{"compound": "GaAuNa₂F₆", "space_group": "C2/m", "method": "r²SCAN", "remark": "doubtful", "hole conductivity effective mass (directional harmonic mean) [m₀]": 4.990}
{"compound": "Y4Co2InGa3", "space_group": "Cm", "system": "-1.5% uniaxial strain along [010]", "method": "LDA", "calculated band gap [eV]": 0.0}
{"compound": "Ta2MoSiC4", "space_group": "P3m1", "method": "MACE-MPA-0 (machine-learned potential)", "incompressibility [GPa]": 177}
{"compound": "NbCo6Ag5", "space_group": "Cmmm", "method": "SevenNet-l3i5 (machine-learned potential)", "volume [Å3/atom]": 15}
{"compound": "Zn₄HgSSe₄", "space_group": "R3m", "method": "r²SCAN", "volume [Å3/atom]": 23}
{"compound": "NS₂", "space_group": "P1̄", "system": "at a pressure of 4.5 GPa", "method": "DD-r2SCANH", "calculated band gap [eV]": 2.2}
{"compound": "MnRb₂H₄", "space_group": "I4/mmm", "method": "HSE", "remark": "not the ground state", "maximum atom-resolved spin moment [μB]": 3.879}
{"compound": "CdPb₃Se₄", "space_group": "P4/mmm", "system": "uniaxial strain ε = -1.5% along [110]", "method": "r²SCAN", "mean lateral strain ε_lat [%]": 0.186}